First-principles data

crystal & case & method & remark & result \\
\hline
a-Ga-Zn-O (cation ratio Ga:Zn = 1:5) & Zn atom (neighbours O at 1.92, 1.97, 2.05 and 2.08 Å; nearest metal Zn at 2.87 Å; 4.37 Å from the defect) at an O vacancy (charge +1; the missing O was bonded to 4 Zn; nearest metals Zn at 2.0 Å, Zn at 2.0 Å, Zn at 2.1 Å, Zn at 2.2 Å and Zn at 2.8 Å) & LAK on r2SCAN geometries & a learned potential made the glass; it may ionize in a larger cell; this form is never the stable one in HSE06 & l = 0 component of the spin population in the atom's PAW augmentation sphere 0.005 electrons; p-projected spin density integrated over the atomic PAW sphere 0.002 electrons; d-projected spin population within the atomic PAW sphere 0.000 electrons \\
a-In-Zn-O (cation ratio In:Zn = 1:1) & O atom (neighbours Zn at 1.93 Å (which has 5 O), Zn at 1.94 Å (4 O), In at 2.17 Å (5 O), In at 2.30 Å (4 O); 3.43 Å from the defect) at an O vacancy (charge +1; the missing O was bonded to 2 In and 1 Zn; nearest metals In at 2.0 Å, Zn at 2.1 Å, In at 2.3 Å, In at 3.1 Å and Zn at 3.8 Å) & HSE06 on r2SCAN geometries & a learned potential made the glass; it may ionize in a larger cell; this form is never the stable one in HSE06 & l = 0 component of the spin population in the atom's PAW augmentation sphere 0.006 electrons; p-projected spin density integrated over the atomic PAW sphere 0.041 electrons \\
amorphous InGaZnO4 (cooled at 3 K/ps) & Ga atom (neighbours O at 1.81, 1.85 and 1.88 Å; nearest metal Ga at 2.55 Å; 1.89 Å from the defect) with the most spin in its sphere at an O vacancy (charge +1; the missing O was bonded to 3 Ga; nearest metals Ga at 1.9 Å, Ga at 1.9 Å, Ga at 2.2 Å, Ga at 2.9 Å and Zn at 3.4 Å) & HSE06 on r2SCAN geometries & a learned potential made the glass; this form is never the stable one in HSE06 & l = 0 component of the spin population in the atom's PAW augmentation sphere 0.077 electrons; p-projected spin density integrated over the atomic PAW sphere 0.125 electrons; d-projected spin population within the atomic PAW sphere 0.017 electrons \\
amorphous In-Ga oxide (In:Ga = 1:2) & Ga atom (neighbours O at 1.84, 1.85 and 1.87 Å; nearest metal Ga at 2.75 Å; 1.77 Å from the defect) with the most spin in its sphere at an O vacancy (charge +1; the missing O was bonded to 2 In and 2 Ga; nearest metals Ga at 1.8 Å, In at 2.1 Å, In at 2.2 Å, Ga at 2.5 Å and Ga at 3.8 Å) & r²SCAN & a learned potential made the glass; this form is never the stable one in HSE06 & l = 0 component of the spin population in the atom's PAW augmentation sphere 0.078 electrons; p-projected spin density integrated over the atomic PAW sphere 0.093 electrons; d-projected spin population within the atomic PAW sphere 0.013 electrons \\
a-In–Ga–Zn–O with cation ratio In:Ga:Zn = 1:1:2 & O atom (neighbours Ga at 1.91 Å (which has 4 O), Zn at 2.00 Å (4 O), In at 2.20 Å (6 O), In at 2.30 Å (4 O); 3.32 Å from the defect) at an O vacancy holding one H (charge 0; as H on metal; the missing O was bonded to 2 In and 2 Zn; nearest metals In at 1.9 Å, Zn at 2.0 Å, Zn at 2.2 Å, In at 2.7 Å and Zn at 3.5 Å) & r²SCAN & a learned potential made the glass; this form is never the stable one in HSE06 & l = 0 component of the spin population in the atom's PAW augmentation sphere 0.005 electrons; p-projected spin density integrated over the atomic PAW sphere 0.039 electrons \\
a-Ga-Zn-O (cation ratio Ga:Zn = 1:1) & Zn atom (neighbours O at 1.93, 1.95, 1.98 and 2.11 Å; H at 2.21 Å; nearest metal Ga at 2.98 Å; 2.21 Å from the defect) at interstitial H (charge 0; as H on metal; nearest metals Zn at 1.8 Å, Zn at 1.9 Å, Zn at 2.2 Å, Zn at 2.6 Å and Zn at 2.8 Å) & r²SCAN & a learned potential made the glass; the structure isn't a minimum in HSE06; this form is never the stable one in HSE06 & l = 0 component of the spin population in the atom's PAW augmentation sphere -0.004 electrons; p-projected spin density integrated over the atomic PAW sphere -0.003 electrons; d-projected spin population within the atomic PAW sphere 0.015 electrons \\
a-Ga-Zn-O (cation ratio Ga:Zn = 2:1) & H atom (neighbours Ga at 1.66 Å (which has 3 O), Zn at 1.80 Å (3 O); nearest O at 2.51 and 2.71 Å) at an O vacancy holding one H (charge 0; as H on metal; the missing O was bonded to 2 Ga and 1 Zn; nearest metals Ga at 1.7 Å, Ga at 2.1 Å, Zn at 2.2 Å, Ga at 3.1 Å and Ga at 3.3 Å) & LAK on r2SCAN geometries & a learned potential made the glass; it may ionize in a larger cell; this form is never the stable one in HSE06 & l = 0 component of the spin population in the atom's PAW augmentation sphere 0.013 electrons \\
a-In–Ga–Zn–O with cation ratio In:Ga:Zn = 1:3:6 & In atom (neighbours O at 2.08, 2.15, 2.18, 2.24, 2.27 and 2.28 Å; nearest metal Ga at 3.01 Å; 4.54 Å from the defect) at an O vacancy (charge +1; the missing O was bonded to 1 Ga and 3 Zn; nearest metals Zn at 2.1 Å, Zn at 2.2 Å, Zn at 2.5 Å, Ga at 2.5 Å and Ga at 3.1 Å) & LAK on r2SCAN geometries & a learned potential made the glass; this form is never the stable one in HSE06 & l = 0 component of the spin population in the atom's PAW augmentation sphere -0.001 electrons; p-projected spin density integrated over the atomic PAW sphere -0.001 electrons; d-projected spin population within the atomic PAW sphere -0.001 electrons \\